First-principles data

crystal; space group; system; method; result
Ba₂CdAsBi (100); Cmc2₁, no. 36; 4.7 Å slab; DFT-HSE06; "mean distance to the nearest neighbour 2.848 Å; distance between the film's outermost nuclei 6.604 Å; shortest distance between two atoms 2.608 Å"
Ni₂PdCo₂ (101̄1); R3̄m, no. 166; 8.8 Å slab; DFT-r2SCAN; "density of states within about 0.2 eV of the Fermi level 1.004 states/eV per atom; spin polarisation near the Fermi level -69.94 %; largest spin moment on one atom 2.096 μB"